chalcopyrite AgGaS2 (110) in I-42d, #122, 4.1 Å slab by DFT-PBE => theoretical VBM–CBM gap 2.4 eV; vs observed: bulk AgGaS2 (I-42d): band gap 2.7 eV